Simulation summary

- a single Ir adatom at a B step (with a triangular microfacet), with Si in every second site of its edge, of Ir(111): transition-state theory on RPBE with r²SCAN+rVV10's prefactor (remark: the same calculation in r2SCAN+rVV10 missed its lab check on barriers; the adatom is metastable, as it's lower once it enters or rearranges the surface; the added element's arrangement is assumed) Γ_edge per path for hops along the step foot at 25 °C 8.9e-10 s⁻¹, Γ_edge per path for hops along the step foot at 100 °C 1.9e-05 s⁻¹, Γ_edge per path for hops along the step foot at 250 °C 1.6 s⁻¹, Γ_edge per path for hops along the step foot at 400 °C 900 s⁻¹
- single Cu adatom at an A-type step on Cu(111) with W in every other edge site: transition-state theory on PBEsol (remark: the same calculation in r2SCAN+rVV10 missed its lab check on barriers; the added element's arrangement is assumed) Γ_edge per path for hops along the step foot at 25 °C 150000 s⁻¹, Γ_edge per path for hops along the step foot at 100 °C 4.6e+06 s⁻¹, Γ_edge per path for hops along the step foot at 250 °C 2.3e+08 s⁻¹, Γ_edge per path for hops along the step foot at 400 °C 2.1e+09 s⁻¹
- a single Rh adatom at an A step (with a square microfacet), with Bi in every second site of its edge, of Rh(111): transition-state theory on RPBE with PBEsol's prefactor (remark: the same calculation in r2SCAN+rVV10 missed its lab check on barriers; the adatom is metastable, as it's lower once it enters or rearranges the surface; the added element's arrangement is assumed) Γ_edge per path for hops along the step foot at 25 °C 1000 s⁻¹, Γ_edge per path for hops along the step foot at 100 °C 85000 s⁻¹, Γ_edge per path for hops along the step foot at 250 °C 1.3e+07 s⁻¹, Γ_edge per path for hops along the step foot at 400 °C 2.2e+08 s⁻¹
- single Ti adatom at an A step (with a square microfacet) of Ru(0001): transition-state theory on RPBE with PBEsol's prefactor (remark: the same calculation in r2SCAN+rVV10 missed its lab check on barriers) Γ_edge per path for hops along the step foot at 25 °C 320 s⁻¹, Γ_edge per path for hops along the step foot at 100 °C 35000 s⁻¹, Γ_edge per path for hops along the step foot at 250 °C 7.4e+06 s⁻¹, Γ_edge per path for hops along the step foot at 400 °C 1.4e+08 s⁻¹
- a single Mo adatom at a close-packed step, with Ge in every second site of its edge, of Mo(110): transition-state theory on PBEsol with r²SCAN+rVV10's prefactor (remark: the same calculation in r2SCAN+rVV10 missed its lab check on barriers; the adatom is metastable, as it's lower once it enters or rearranges the surface; the added element's arrangement is assumed) Γ_edge per path for hops along the step foot at 25 °C 14 s⁻¹, Γ_edge per path for hops along the step foot at 100 °C 2600 s⁻¹, Γ_edge per path for hops along the step foot at 250 °C 1e+06 s⁻¹, Γ_edge per path for hops along the step foot at 400 °C 2.8e+07 s⁻¹